Computed values

Fe₁₁Si₅ (space group Pm-3m, No. 221) by r2SCAN → ΔHf -0.17 eV atom⁻¹
ordered Ba₀.₅Sr₀.₅NbO₃ (space group Fm-3m, No. 225) by r2SCAN → cell volume per atom 13.5 Å³/atom
YHfNbO₆ (space group P312, No. 149) by PBE → total magnetic moment per atom 0.00 μ_B/atom
Pr₂MgMnO₆ (space group R-3, No. 148) by PBEsol+DMFT at 600 K (remark: 4f levels left out) → proportion of states on the magnetic ions at that gap's poorer edge 60 %
La₈Sb₃I₈ (space group P-3m1, No. 164) by r2SCAN → density ρ 5.16 g/cm3, energy relative to competing phases 57 meV atom⁻¹, crystal binding energy relative to isolated atoms 4.11 eV atom⁻¹, total density of states (TDOS) at EF 0.46 per eV per atom
MgRhIn (space group Pmmm, No. 47) by r2SCAN → cell volume per atom 20.2 Å³/atom
TlCl (space group P63/mmc) by r2SCAN → ΔHf -1.16 eV atom⁻¹; vs lab value: TlCl (Pm-3m): formation enthalpy = -204.1 kJ/mol (298 K)
LuNi₃ (space group R-3m, No. 166) by PBE → cell volume per atom 14.0 Å³/atom
Na₃Cu₂V₃F₂₂ (space group P-1, No. 2) by r2SCAN+U+rVV10 → total magnetic moment per atom 0.00 μ_B/atom
CsNa2Cu3P2 (space group R-3m) by HSEsol → total magnetic moment per atom 0.00 μ_B/atom
Ra₃Ba₅Pb₄ (space group P-3m1, No. 164) by r2SCAN+rVV10 → cell volume per atom 43.2 Å³/atom
Cs2GaAlH4 (space group P21/m) by HSE06 → computed bandgap 1.40 eV
ReSeS (space group P-1, No. 2) by vdW-DF3-opt2 → ΔHf -0.50 eV atom⁻¹
BaFeSi2O6 (space group I4/m) by r2SCAN+U → density ρ 4.01 g/cm3
PrCo₃B₂ (space group P6/mmm, No. 191) by PBE → ΔHf -0.34 eV atom⁻¹
Lu₂Co₁₅Cu₂ (space group C2/m, No. 12) by r2SCAN → density ρ 9.56 g/cm3, energy relative to competing phases 43 meV atom⁻¹, crystal binding energy relative to isolated atoms 4.65 eV atom⁻¹, total density of states (TDOS) at EF 0.70 per eV per atom
CsK₂Zn₃As₃ (space group P6₃/mcm, No. 193) by HSE06 → computed direct gap Eg^dir 1.16 eV
Ta₂Si (space group P6₂22, No. 180), NSP calculation by PBE → ΔHf -0.56 eV atom⁻¹; vs lab value: Ta2Si (I4/mcm): formation enthalpy = -127 kJ/mol (298 K)
YV₂B₆ (space group P6/mmm, No. 191) by PBE → ΔHf -0.69 eV atom⁻¹
ThTi₂Si₂C (space group P4/mmm, No. 123) by r2SCAN → total magnetic moment per atom 0.00 μ_B/atom
La₄N₂S₃ (space group Pnnm, No. 58) by r2SCAN → computed direct gap Eg^dir 1.98 eV
NaLiBe2F6 (space group C2/c) by PBE → density ρ 2.55 g/cm3, energy relative to competing phases 7 meV atom⁻¹, crystal binding energy relative to isolated atoms 4.83 eV atom⁻¹
Cu2AlBS4 (space group Pmn21) by PBE → ΔHf -0.56 eV atom⁻¹
Cs₅GdTe₄ (space group I-4, No. 82) by PBE → highest magnetic moment on any atom 6.96 Bohr magnetons, spontaneous magnetization 0.13 T, magnetic energy difference ΔE = E_other − EFM (lowest-energy other order) 0.0 meV per magnetic atom